First-principles data

Within PBEsol on rescaled r2SCAN geometries, a freestanding 1.1-nm-thick (100)-oriented thin film of tantalum(III) nitride [Fm-3m] (5 atomic layers, 300 K, current along [001]) (remark: not checked against measurements) is found to have a ballistic conductance per unit width of 14.4 G₀/nm, an area-normalized ballistic conductance of 1.02 ×10¹⁵ S/m², a per-area ballistic conductance ratio (G/A)/(G/A)_bulk of 0.680 and a relative conductivity σ/σ<sub>bulk</sub> (constant-τ approximation, same τ for both) of 0.469.
A freestanding 1.78-nm-thick (001)-oriented thin film of titanium disilicide [Cmcm] (10 atomic layers, 300 K, current along [1-10]) was studied in r2SCAN (remark: not checked against measurements), where its ballistic conductance per unit width for a Fermi level shift of -0.2 eV equals 5.60 G₀/nm, its ballistic conductance per unit width for a Fermi level shift of -0.1 eV equals 4.28 G₀/nm, its ballistic conductance per unit width for a Fermi level shift of +0.1 eV equals 2.60 G₀/nm and its ballistic conductance per unit width for a Fermi level shift of +0.2 eV equals 3.20 G₀/nm.
A free-standing 0.71 nm thick (111) film of Au [Fm-3m] (3 atomic layers, with 6.8 O atoms/nm² adsorbed in an ordered layer on the top face, 300 K, current along [1-21]) was studied in r2SCAN (remark: not checked against measurements; partly reconstructed from the ideal cut; the adsorbed layer is unstable against desorbing as molecules), where its ballistic conductance per unit width for a Fermi level shift of -0.2 eV equals 4.80 G₀/nm, its ballistic conductance per unit width for a Fermi level shift of -0.1 eV equals 4.90 G₀/nm, its ballistic conductance per unit width for a Fermi level shift of +0.1 eV equals 4.97 G₀/nm and its ballistic conductance per unit width for a Fermi level shift of +0.2 eV equals 4.96 G₀/nm.
Within PBEsol + non-self-consistent spin-orbit coupling on rescaled r2SCAN geometries, a freestanding 0.65-nm-thick (11-20)-oriented thin film of molybdenum monophosphide [P-6m2] (4 atomic layers, with 5.6 F atoms/nm² adsorbed in an ordered layer on the top face, 300 K, current along [1-100]) (remark: not checked against measurements) is found to have a ballistic conductance per unit width for a Fermi level shift of -0.2 eV of 2.39 G₀/nm, a ballistic conductance per unit width for a Fermi level shift of -0.1 eV of 2.05 G₀/nm, a ballistic conductance per unit width for a Fermi level shift of +0.1 eV of 0.984 G₀/nm and a ballistic conductance per unit width for a Fermi level shift of +0.2 eV of 2.31 G₀/nm.